DFT results

When ordered Ga₀.₅Al₀.₅As(100) surface (No. 44) (film 7.4 angstroms in thickness) is calculated with DFT-LDA, the work function is 5.38 eV. We ran r2SCAN meta-GGA on MgScIr₂Ga₂(11-20) surface (No. 164) (film 4.3 angstroms in thickness) and found that its work function is 4.17 eV. When AlB2-type YB₂(10-11) surface (film 6.8 angstroms in thickness) is calculated with DFT (PBEsol), the work function is 3.40 eV. We ran DFT (PBEsol) on TlCuF₃(100) surface (No. 140) (film 5.9 angstroms in thickness) and found that its work function is 6.22 eV. We ran HSE06 hybrid DFT on Au₃Ag₈(100) surface (No. 12) (film 4.4 angstroms in thickness) (remark: doubtful) and found that its work function is 4.40 eV. When Ta₂Nb₂Ru(001) surface (No. 139) (film 16.3 angstroms in thickness) is calculated with HISS, the work function is 4.22 eV. We ran HSE06 hybrid DFT on Sr₂PdAg(110) surface (No. 225) (film 7.9 angstroms in thickness) and found that its work function is 2.63 eV. When MnAl₆Si₂(10-10) surface (No. 189) (film 17.7 angstroms in thickness) is calculated with BEEF-vdW, the work function is 4.01 eV. When the (101) surface of FeCo3Ga2 (P4/mmm) (5.4 Å film) is calculated with PBEsol+SOC, the work function is 4.28 eV. We ran DFT (PBEsol) on the (100) surface of CoAl3 (P42/mnm) (6.2 Å film) and found that its work function is 4.34 eV. When SrLaPt₂As₂(11-20) surface (No. 164) (film 6.4 angstroms in thickness) is calculated with HSE06 hybrid DFT, the work function is 4.03 eV. When ordered AlP₀.₅As₀.₅(11-20) surface (No. 187) (film 10.9 angstroms in thickness) is calculated with PBEsol+D3(BJ), the work function is 5.55 eV. We ran HSE06+D3(BJ) on a two-dimensional (2D) nanosheet of V₂Pt₃Se₅Te₅ (No. 8) (1 ML) (remark: doubtful: this k-mesh is coarse for a metal) and found that its work function is 4.69 eV. When Ti₈Si(100) surface (No. 139) (film 4.3 angstroms in thickness) is calculated with r2SCAN meta-GGA, the work function is 3.44 eV. We ran r2SCAN meta-GGA on ScRu₂Ga₂(100) surface (No. 127) (film 3.5 angstroms in thickness) and found that its work function is 4.30 eV. When Co₄Cu(10-11) surface (No. 166) (film 8.5 angstroms in thickness) is calculated with r2SCAN meta-GGA, the work function is 4.47 eV. We ran HSE06 hybrid DFT on Pt₅Ag(110) surface (No. 123) (film 9.8 angstroms in thickness) and found that its work function is 5.48 eV. We ran HSE06 hybrid DFT on the (110) surface of CrZn4 (I4/m) (12.6 Å film) and found that its work function is 3.97 eV. We ran r2SCAN meta-GGA on Nb₃N(100) surface (No. 62) (film 8.2 angstroms in thickness) and found that its work function is 3.62 eV. We ran r2SCAN+SOC on the (100) surface of RuIr5 (Cmmm) (3.8 Å film) and found that its work function is 5.54 eV. We ran r2SCAN meta-GGA on the (110) surface of Ir2ZnGa (P4/mmm) (12.7 Å film) and found that its work function is 5.10 eV. When Rh₄Co(11-20) surface (No. 166) (film 5.3 angstroms in thickness) is calculated with r2SCAN meta-GGA, the work function is 4.54 eV. When a (100)-oriented film of ZrAu₂Al₂ (t ≈ 8 Å, outermost Al atoms replaced with Sn) is calculated with DFT (PBEsol), the work function is 4.67 eV. When La₂AuGe(110) surface (No. 123) (film 7.7 angstroms in thickness) is calculated with BEEF-vdW, the work function is 3.58 eV.